r2SCAN+rVV10 with HSE06 band edges predicts that an YOBr/PtSe₂ heterobilayer has a conduction band offset (YOBr relative to PtSe₂) of 1.93 eV. r2SCAN+rVV10 predicts that I2₁3 Hg₃S₂Cl₂(100) grown on Pm3̄m BaSnO₃(100) has an ideal work of separation of 0.724 J/m2, a smallest cross-interface atomic separation of 2.09 Å and an interface dipole Δ of 2.87 eV. r2SCAN+rVV10 predicts that the (101) surface plane of Cd₂GeSiAs₄ (space group No. 82) has a surface formation energy of 0.82 J/m2. r2SCAN+rVV10 with HSE06 band edges gives Amm2 BaTiO₃(010) covered by F4̄3m CdS(110) a valence band offset (CdS relative to BaTiO₃) of 1.35 eV and a conduction band offset (CdS relative to BaTiO₃) of -0.0582 eV. r2SCAN+rVV10 gives Pm3̄m MgPd(110) grown on I4̄3d Bi₄Si₃O₁₂(110) (remark: this method failed a lab check: work of separation) an ideal work of separation of 1.29 J/m2. HSE06 with r2SCAN's spin-orbit shift gives a ScOBr/WSeS heterobilayer a calculated energy gap of WSeS of 1.90 eV and a calculated energy gap of ScOBr of 4.83 eV. r2SCAN+rVV10 with HSE06 band edges gives R-3m Th3N4(0001) on P63mc ZnO(0001)A a valence band offset (Th₃N₄ relative to ZnO) of 1.56 eV and a conduction band offset (Th₃N₄ relative to ZnO) of 1.27 eV. r2SCAN+rVV10 with HSE06 band edges gives Pm3̄m RbCaF₃(110) covered by R3̄ MgPSe₃(0001) a valence band offset (MgPSe₃ relative to RbCaF₃) of 2.99 eV and a conduction band offset (MgPSe₃ relative to RbCaF₃) of -2.73 eV. r2SCAN+rVV10 predicts that P213 RuSi(110) on R-3m AgInO2(01-12), fit 2 has an ideal work of separation of 2.18 J/m2, a smallest cross-interface atomic separation of 1.64 Å and an interface dipole Δ of 0.688 eV. HSE06 + spin-orbit coupling predicts that Si0.125Ge0.8125Sn0.0625/Si0.03125Ge0.96875 on Ge(001) has a conduction band offset (Si₀.₀₃₁₂₅Ge₀.₉₆₈₇₅ relative to Si₀.₁₂₅Ge₀.₈₁₂₅Sn₀.₀₆₂₅) of -0.0213 eV, a valence band offset (Si₀.₁₂₅Ge₀.₈₁₂₅Sn₀.₀₆₂₅ relative to Si₀.₀₃₁₂₅Ge₀.₉₆₈₇₅) of 0.0153 eV, a calculated energy gap of Si₀.₁₂₅Ge₀.₈₁₂₅Sn₀.₀₆₂₅ of 0.739 eV and a calculated energy gap of Si₀.₀₃₁₂₅Ge₀.₉₆₈₇₅ of 0.733 eV. r2SCAN+rVV10 gives bilayer CuBiP2Se6 (group 148) (remark: this method failed a lab check: work of separation) a W_sep of 0.265 J/m2. DFT (r2SCAN) gives LaY2Au3 (space group Cmmm) (remark: with spin-orbit coupling) an energy relative to the most stable decomposition products of 73 meV/atom. In experiments on Sc2O3 (Ia-3), the band gap is 6.0 eV (approximate). DD-RSH-CAM gives B-type Sc2O3 (space group C2/m) a calculated E_g of 6.43 eV. HSE06 + spin-orbit coupling gives the In₀.₅₆₂₅Al₀.₄₃₇₅As₀.₂₅P₀.₇₅–In₀.₆₈₇₅Al₀.₁₂₅Ga₀.₁₈₇₅As₀.₅P₀.₅ heterointerface, strained to InP (001) a conduction band offset (In₀.₆₈₇₅Al₀.₁₂₅Ga₀.₁₈₇₅As₀.₅P₀.₅ relative to In₀.₅₆₂₅Al₀.₄₃₇₅As₀.₂₅P₀.₇₅) of -0.465 eV, a valence band offset (In₀.₅₆₂₅Al₀.₄₃₇₅As₀.₂₅P₀.₇₅ relative to In₀.₆₈₇₅Al₀.₁₂₅Ga₀.₁₈₇₅As₀.₅P₀.₅) of -0.206 eV, a calculated energy gap of In₀.₅₆₂₅Al₀.₄₃₇₅As₀.₂₅P₀.₇₅ of 1.84 eV and a calculated energy gap of In₀.₆₈₇₅Al₀.₁₂₅Ga₀.₁₈₇₅As₀.₅P₀.₅ of 1.17 eV. r2SCAN+rVV10 gives I4/mmm In(101) grown on R3̄m Sb₂Te₃(0001) (remark: this method failed a lab check: work of separation) an ideal work of separation of 0.463 J/m2. r2SCAN+rVV10 predicts that Im3̄m Ta(111) grown on Fm3̄m Rh(111) has an ideal work of separation of 5.40 J/m2, a smallest cross-interface atomic separation of 2.45 Å and a work function difference (Ta minus Rh) of -1.29 eV.